[ωB97M-V//ωB97X-D3(BJ)] gas-phase dissociative electron attachment e⁻ + SiCl2(OSiMe3) → SiCl2 + OSiMe3⁻ (remark: not checked against measurements): thermochemical threshold energy at 0 K = 0.82 eV
[PBEsol ΔSCF on r²SCAN geometries] zinc blende BN, C_N-Vac_N associate, charge +2, atom: B with 1 C at 1.48 Å and 2 N at 1.49 Å, 1.5 Å from the defect (remark: such values missed their lab check, which had only other elements): core-level B 1s binding-energy shift (relative to the perfect crystal) = 0.15 eV
[transition-state theory on rev-vdW-DF2//r²SCAN+rVV10] W (110), bare, reaction Mo(CO)6 → Mo(CO)5* + CO* at a full inhibitor layer of butanal (bound by butanal → C4H7O* + ½ H2; 4.0 per nm²), at a gas pressure of 10 Pa, in a 1.48 nm² simulation cell (remark: not checked against measurements; from a constrained structure, not a true saddle; the inhibitors move aside, over an unknown barrier; the product can fall back, so it assumes a further step that takes 1 s; with estimated vibrations): log10 of the net rate per site in s⁻¹, ignoring competing reactions (150 °C) = -15.7, log10 of the net rate per site in s⁻¹, ignoring competing reactions (250 °C) = -13.4, log10 of the net rate per site in s⁻¹, ignoring competing reactions (350 °C) = -13.2
[r²SCAN with half a core hole] amorphous InGaZnO4 with a low mass density of 5.53 g cm⁻³, O atom (neighbours Ga at 1.87 Å (which has 5 O), Zn at 1.92 Å (5 O), Ga at 1.93 Å (5 O)), pristine structure from quench run 2, 1 eV line broadening, absolute energy scale set by the measured peak of ZnO (remark: not checked against measurements; a learned potential made the glass): peak cross-section of the O K-edge absorption (1st of 3 peaks) = 0.91 Mb, peak cross-section of the O K-edge absorption (2nd of 3 peaks) = 1.19 Mb, peak cross-section of the O K-edge absorption (3rd of 3 peaks) = 0.43 Mb
[scalar-relativistic Hartree-Fock] neutral K atom interacting with a neutral Co atom in vacuum, lowest state identified, atoms colliding head-on, vs. initial relative kinetic energy (remark: not checked against measurements): distance of closest approach (at 3 eV) = 2.230 Å, distance of closest approach (at 10 eV) = 1.581 Å, distance of closest approach (at 30 eV) = 1.235 Å, distance of closest approach (at 100 eV) = 0.916 Å, distance of closest approach (at 300 eV) = 0.696 Å, distance of closest approach (at 1000 eV) = 0.4978 Å
[r²SCAN + Boltzmann transport] (100)-oriented CsCl-type NiAl surface ending in a layer of Al and carrying one Ti adatom per simulation cell, 131 Å² surface supercell (remark: this method missed its lab check on pure metals): diffuseness 1 - p of electron scattering (share of drift momentum lost, 0 if specular) = 0.335, added resistivity times thickness per surface of a thick film = 3.81 μΩ cm nm, diffuse-scattering cross-section per defect = 41.0 Å², rise in resistivity times thickness over the clean surface's, scaled to one defect per nm² = 4.66 μΩ cm nm
[r²SCAN+rVV10] isolated slab with 10 metal-atom layers built from bulk ferroelectric Pca21 Hf0.5Zr0.5O2 in the (110) orientation, Ps along c, interleaved Hf and Zr atomic layers, nothing adsorbed (remark: not checked against measurements): mean cation Bader charge in cation layer 1 (counted from the surface, mean of both faces) = 2.59 e, mean cation Bader charge in cation layer 2 (counted from the surface, mean of both faces) = 2.66 e, mean cation Bader charge in cation layer 3 (counted from the surface, mean of both faces) = 2.67 e, mean cation Bader charge in cation layer 4 (counted from the surface, mean of both faces) = 2.67 e, mean cation Bader charge in cation layer 5 (counted from the surface, mean of both faces) = 2.67 e
[PBEsol on HSE06 geometries] SiO2 on Si0.75Ge0.25(110) strained to Si, model's only O atom bonded to one H and one Si in the amorphous SiO2 in a stack (remark: atoms' shifts narrowly missed their lab check; one small model of the interface): initial-state O 1s binding-energy shift (relative to the mean line inside the amorphous SiO2) = -0.26 eV
[a collision-limit estimate on PBE0-D3(BJ)] gas-phase reaction TiFCl3 → TiCl3 + F (remark: not checked against measurements): log10 of an upper bound on the high-pressure rate constant in s⁻¹ (200 °C) = -39.8, log10 of an upper bound on the high-pressure rate constant in s⁻¹ (300 °C) = -29.9, log10 of an upper bound on the high-pressure rate constant in s⁻¹ (400 °C) = -22.9
[HSE06 hybrid DFT] atomistic model 3 of SiO2 on the basal planes of 4H-SiC, O atom (bonded to 2 Si at 1.61 to 1.63 Å with an angle of 142°; 5.7 Å into the amorphous SiO2 from the interface at the Si face (0001) of 4H-SiC) in a stack (remark: one small model of the interface): intrinsic-atomic-orbital (IAO) charge of O (ground state) = -0.93 e
[ωB97M-V/SMD//B3LYP-D4] aqueous cleavage of the Si-Si bond of SiH2(OH)-SiH2BH3⁻ (a cluster model of boron-doped silicon) by OH⁻, with 3 extra explicit water molecules and 1 M etchant, via an associative route (remark: this method missed its lab check; continuum solvation is poor at so high a charge): Gibbs energy of the reactant complex relative to the separated reactants (25 °C) = 5.5 kJ/mol, Gibbs energy of the first transition state relative to the separated reactants (Si-O forms and H transfer, 25 °C) = 51.7 kJ/mol, Gibbs energy of the first intermediate relative to the separated reactants (adduct, 25 °C) = 37.1 kJ/mol, Gibbs energy of the second transition state relative to the separated reactants (Si-Si breaks, 25 °C) = 91.5 kJ/mol, Gibbs energy of the second intermediate relative to the separated reactants (with the bond broken and a new group on the center, 25 °C) = 63.3 kJ/mol, Gibbs energy of the third transition state relative to the separated reactants (H transfer, 25 °C) = 64.9 kJ/mol
[LAK on r²SCAN geometries] a-In–Ga–Zn–O with cation ratio In:Ga:Zn = 2:2:1, Ga atom (bonded to 4 O at 1.84 to 1.87 Å) (the higher in coupling of 2 such), pristine, quenched model 5 (remark: such values missed their lab check; a learned potential made the glass): quadrupole coupling C_Q of ⁷¹Ga = 9.6 MHz